Computed values

Na4BaO3 in R-3, compare: mixture / DFT-PBEsol / band gap in PBEsol: 2.37 eV
beta-vanadyl phosphate / DFT-r2SCAN / density: 3.23 g/cm³ / energy above competing phases: -72 meV/atom / cohesive energy: 5.61 eV/atom
Cd2I3 in P-3m1, (01-12) facet / r²SCAN+rVV10 / surface energy: 0.2 J/m²
Li4Ba3As4 in Immm / r²SCAN+rVV10 / magnetic moment: 0.0 μB per atom
Si–Si dimer with its dangling bonds capped by Cl (left) and Br (right) / VASP (PBE, half hole) / Si 2p shift of the right atom: 0.67 eV
GdGaO3 in Pnma / DFT-r2SCAN / formation energy: -2.9 eV per atom
PaAl4 in Cmmm / DFT-r2SCAN (remark: the magnetic order is undecided) / largest atomic moment: 0.38 μB / magnetisation: 0.00 T / size of the spin polarisation at Fermi level: 0.0 % / lead of parallel spins over the best other order: -0.4 meV per magnetic atom
dimerized HO-Si(O)-S-Si-OH surface subjected to +0.5% strain / VASP (PBE, initial state) / O 1s shift: -0.64 eV / Si 2p shift of the left atom: 0.70 eV / Si 2p shift of the right atom: 0.95 eV